Computed values

TlCuAsO4 (C2/c)
functional: r2SCAN+U
Cu spin moment magnitude (with SOC): 0.69 Bohr magnetons

triclinic Cl6 Gd1 Li1 Tl2 (P-1)
functional: r2SCAN+rVV10
Gd spin moment magnitude (with SOC): 6.91 Bohr magnetons
net spin moment with SOC: 6.97 μB per formula unit

tetragonal Au1 N1 Np1 (P4/nmm)
functional: DFT (r2SCAN)
Np spin moment magnitude (with SOC): 2.45 Bohr magnetons
N spin moment magnitude (with SOC): 0.18 Bohr magnetons
net spin moment with SOC: 2.79 μB per formula unit

orthorhombic Ir3 Ni1 (Pmmm)
functional: DFT (r2SCAN)
Ni spin moment magnitude (with SOC): 0.27 Bohr magnetons